DFT results

With r²SCAN+rVV10 with HSE06 band edges, we obtain for a Va_Se center in ordered CdSe₀.₅S₀.₅ in P4̄m2 (at the chemical potential limit most favorable to the defect) (remark: further charges may be stable) a formation energy with Fermi level at valence band top (charge +2) of -0.51 eV, a formation energy with Fermi level at valence band top (charge +1) of 0.84 eV and a formation energy with Fermi level at valence band top (charge 0) of 1.31 eV.

With HSE06, we obtain for Ba₄PtTi₂O₁₀ (100) in Cmce (top layer half a plane of O, then 2 O and Ba₄PtTi₂O₄, from the bulk band edges) an electron affinity of 2.28 eV.